First-principles data

| Crystal | Symmetry | Functional | Remark | Energy of mixing from BaCu2O2 and BaAg2O2 in the I41/amd structure [meV/atom] |
|---|---|---|---|---|
| Ba2Cu3AgO4 | C2/m | MS2 | doubtful: it includes the strain energy of another functional's geometry | -3.658 |